{"compound": "amorphous Ga-Zn oxide (Ga:Zn = 1:1)", "system": "O atom (bonded to 2 Ga and 1 Zn; 3.36 Å from the defect) at an O vacancy (charge 0; the missing O was bonded to 4 Zn; nearest metals Zn at 1.8 Å, Zn at 1.8 Å, Zn at 1.9 Å, Zn at 3.0 Å and Ga at 3.3 Å)", "method": "LAK on r2SCAN geometries", "remark": "such values missed their lab check; a learned potential made the glass", "C_Q (e²qQ/h) of ¹⁷O [MHz]": 4.20}
{"compound": "reaction Ti(CH3)Cp2* → TiCp2* + CH3* on Si-terminated TiSi(210) (axes b < c < a)", "method": "harmonic transition-state theory on optB88-vdW//rev-vdW-DF2", "remark": "the same calculation in rev-vdW-DF2 missed its lab check on barriers; the surface itself rearranges; only an estimate, as no saddle converged", "decadic logarithm of the forward rate coefficient in s⁻¹ at 200 °C": 4.3, "decadic logarithm of the forward rate coefficient in s⁻¹ at 300 °C": 5.8, "decadic logarithm of the forward rate coefficient in s⁻¹ at 400 °C": 6.8, "log10(k_rev/s⁻¹) at 300 °C, per site at unit coverages": 7.2}
{"compound": "fluorinated m-HfO2(001) with 7.6 bridging F/nm²", "system": "surface Hf atom (bonded to 4 O and 2 F, and to Cl of the adsorbate; 1.0 Å below the adsorbate-free surface's top heavy atom) beside intact adsorbed ZrCl4, adsorbed at a surface density of 0.95 × 10¹⁴ per cm²", "method": "r2SCAN+rVV10", "remark": "one of several forms of this termination; the surface is metastable, as it has a lower form", "distance from Hf to its nearest bonded O neighbour [angstrom]": 1.93, "longest Hf–O bond length [angstrom]": 2.26, "distance from Hf to its nearest bonded F neighbour [angstrom]": 2.09, "longest Hf–F bond length [angstrom]": 2.17, "substrate–adsorbate bond distance d(Hf–Cl) [angstrom]": 2.66}
{"compound": "HZO", "space_group": "Pc", "system": "fluorine–nitrogen defect pair (FO–NO), polar o-phase, (001)-layered Hf/Zr superlattice, q = +1, spin-1/2, sites: O with 1 Hf + 2 Zr at 2.11 Å on average, and O with 2 Hf + 1 Zr at 2.11 Å on average, ~C1 local symmetry", "method": "DD-PBE0 on HSE06 geometries", "remark": "this charge is never the stable one", "summed spin population Σρ(F) [electrons]": 0.00, "summed spin population Σρ(Hf) [electrons]": -0.01, "summed spin population Σρ(N) [electrons]": 0.83, "summed spin population Σρ(O) [electrons]": 0.18, "summed spin population Σρ(Zr) [electrons]": -0.01}